Computed values

Q: What does HSE06 give for PtAg2 in Cmcm?
A: The density of states within about 0.2 eV of the Fermi level is 0.204 states/eV per atom.

Q: What does AM05 give for TaVSi2P2 in P4mm?
A: The density of states within about 0.2 eV of the Fermi level is 0.260 states/eV per atom.

Q: What does PBEsol give for SnPbGe2 in Pmc21 (biaxial ε∥ = -0.8%, (001) plane)?
A: The density of states within about 0.2 eV of the Fermi level is 0.103 states/eV per atom, the energy relative to the unstrained cell is 1.289 meV/atom and the mean in-plane stress, positive in tension is -0.871 GPa.

Q: What does HSEsol give for Ir2TiGa in Fm-3m?
A: The density of states within about 0.2 eV of the Fermi level is 0.846 states/eV per atom and the mean Fermi velocity is 2.674 10⁵ m/s.

Task: estimate the PBEsol result for WTaGeSi3 in Amm2.
Answer: density of states within about 0.2 eV of the Fermi level 0.245 states/eV per atom, shear modulus (Hill average) 165.5 GPa, Young's modulus (Hill average) 390.2 GPa, Drude plasma energy (mean over directions) 4.311 eV, resistivity times mean free path, ρλ (mean over directions) 17.51 10⁻¹⁶ Ω m² and Poisson's ratio (Hill average) 0.179

Q: What does PBEsol give for MnCo2Al in Fm-3m (+0.8% biaxial strain in the (001) plane)?
A: The density of states within about 0.2 eV of the Fermi level is 0.536 states/eV per atom, the mean Fermi velocity is 1.602 10⁵ m/s, the spin polarisation near the Fermi level is 82.98 %, the largest spin moment on one atom is 2.598 μB, the energy relative to the unstrained cell is 1.207 meV/atom and the mean in-plane stress, positive in tension is 2.127 GPa.

Q: What does PBEsol give for LaCu4In in Cmmm?
A: The density of states within about 0.2 eV of the Fermi level is 0.544 states/eV per atom, the shear modulus (Hill average) is 40.94 GPa, the Young's modulus (Hill average) is 108.4 GPa, the Drude plasma energy (mean over directions) is 4.729 eV, the resistivity times mean free path, ρλ (mean over directions) is 11.57 10⁻¹⁶ Ω m² and the Poisson's ratio (Hill average) is 0.324.

Q: What does AM05 give for ordered Ba2CuSb1.5P0.5 in Cm?
A: The density of states within about 0.2 eV of the Fermi level is 0.515 states/eV per atom.

Q: What does PBEsol give for Ba2NbSnO6 in P4/mmm?
A: The density of states within about 0.2 eV of the Fermi level is 0.308 states/eV per atom, the shear modulus (Hill average) is 81.71 GPa, the Young's modulus (Hill average) is 197.6 GPa, the elastic constant C11 is 241.1 GPa, the elastic constant C12 is 41.12 GPa and the elastic constant C13 is 55.95 GPa.

Q: What does r2SCAN give for C15b Laves phase MgSnCu4?
A: The density of states within about 0.2 eV of the Fermi level is 0.140 states/eV per atom, the Drude plasma energy (mean over directions) is 4.253 eV and the resistivity times mean free path, ρλ (mean over directions) is 23.34 10⁻¹⁶ Ω m².

Task: estimate the r2SCAN result for Ga2SbBi in I-42d.
Answer: density of states within about 0.2 eV of the Fermi level 0.013 states/eV per atom

Task: estimate the PBEsol result for ordered PbGe0.5Si3.5 in Imm2.
Answer: density of states within about 0.2 eV of the Fermi level 0.094 states/eV per atom, shear modulus (Hill average) 38.06 GPa, Young's modulus (Hill average) 96.63 GPa, Poisson's ratio (Hill average) 0.270, longitudinal speed of sound in a polycrystal 5.002 km/s and transverse speed of sound in a polycrystal 2.810 km/s

Q: What does PBEsol give for Mo2C in P-31m?
A: The density of states within about 0.2 eV of the Fermi level is 0.651 states/eV per atom.

Task: estimate the vdW-DF result for YAg2Al in P63/mmc.
Answer: density of states within about 0.2 eV of the Fermi level 0.595 states/eV per atom

Q: What does r2SCAN give for CoNi3Fe2 in P2/m?
A: The density of states within about 0.2 eV of the Fermi level is 0.565 states/eV per atom, the spin polarisation near the Fermi level is -51.24 % and the largest spin moment on one atom is 3.015 μB.

Q: What does BLYP give for Sc3Mn2Pd in P4/mmm?
A: The density of states within about 0.2 eV of the Fermi level is 1.161 states/eV per atom, the spin polarisation near the Fermi level is -37.54 % and the largest spin moment on one atom is 2.668 μB.

Task: estimate the LDA result for MnCu8 in I4/mmm (lattice fixed to that of MnPt8).
Answer: density of states within about 0.2 eV of the Fermi level 0.441 states/eV per atom, spin polarisation near the Fermi level -25.94 % and largest spin moment on one atom 4.122 μB

Task: estimate the HSE06 result for InTl2 in I4/mmm.
Answer: density of states within about 0.2 eV of the Fermi level 0.348 states/eV per atom and mean Fermi velocity 10.34 10⁵ m/s

Task: estimate the OFR2 result for LaCo2Sn2B in P4/mmm.
Answer: density of states within about 0.2 eV of the Fermi level 0.500 states/eV per atom, spin polarisation near the Fermi level 16.30 % and largest spin moment on one atom 0.912 μB

Task: estimate the HSE12 result for Cu3Au-type Ni3Sn (biaxial ε∥ = +3%, (001) plane).
Answer: density of states within about 0.2 eV of the Fermi level 0.276 states/eV per atom, mean Fermi velocity 3.128 10⁵ m/s, energy relative to the unstrained cell 16.28 meV/atom and mean in-plane stress, positive in tension 6.456 GPa

Task: estimate the PBEsol result for MoCo2B4 in Immm.
Answer: density of states within about 0.2 eV of the Fermi level 0.264 states/eV per atom

Task: estimate the MS-PBEl result for B31 NiSi (remark: doubtful).
Answer: density of states within about 0.2 eV of the Fermi level 0.226 states/eV per atom

Q: What does optB88-vdW give for ScTa2Ru3 in P4/mmm (lattice fixed to that of LaTa2Ru3)?
A: The density of states within about 0.2 eV of the Fermi level is 0.702 states/eV per atom.

Q: What does PBEsol give for Sc2Se3 in C2/c (on the lattice of Sc2S3)?
A: The density of states within about 0.2 eV of the Fermi level is 0.051 states/eV per atom.

Q: What does HSE12s+SOC give for ZrCu3S4 in P-43m (lattice fixed to that of TiCu3S4) (remark: doubtful: the average over energy may be far from the value at the Fermi level itself, and can even change the other way)?
A: The density of states within about 0.2 eV of the Fermi level is 0.893 states/eV per atom.

Q: What does PBEsol give for Ru2Ni2Co in Immm?
A: The density of states within about 0.2 eV of the Fermi level is 1.371 states/eV per atom, the spin polarisation near the Fermi level is -6.12 %, the shear modulus (Hill average) is 135.2 GPa, the Young's modulus (Hill average) is 348.9 GPa, the largest spin moment on one atom is 0.809 μB and the Poisson's ratio (Hill average) is 0.290.

Q: What does LDA give for ZrNiAl-type LaPdSn (uniaxial strain ε = +4.5% along [11-20])?
A: The density of states within about 0.2 eV of the Fermi level is 0.307 states/eV per atom.

Task: estimate the mBEEF result for W5TaAl2 in P-4m2.
Answer: density of states within about 0.2 eV of the Fermi level 0.282 states/eV per atom

Task: estimate the PBEsol result for Mo7Rh in P4/mmm.
Answer: density of states within about 0.2 eV of the Fermi level 1.032 states/eV per atom, shear modulus (Hill average) 105.1 GPa, Young's modulus (Hill average) 280.0 GPa, elastic constant C11 421.3 GPa, elastic constant C12 193.6 GPa and elastic constant C13 210.4 GPa

Q: What does HSE06 give for ZrTiNb2N4 in Pmm2?
A: The density of states within about 0.2 eV of the Fermi level is 0.241 states/eV per atom.

Q: What does optB86b-vdW give for TiNi2 in Fd-3m (uniaxial strain ε = +1.6% along [001])?
A: The density of states within about 0.2 eV of the Fermi level is 1.421 states/eV per atom, the energy relative to the unstrained cell is 1.865 meV/atom and the uniaxial stress, positive in tension is 3.015 GPa.

Task: estimate the LDA result for Sn6SiC in P3m1 (biaxial ε∥ = +1.5%, (0001) plane).
Answer: density of states within about 0.2 eV of the Fermi level 0.276 states/eV per atom, energy relative to the unstrained cell 4.151 meV/atom and mean in-plane stress, positive in tension 1.692 GPa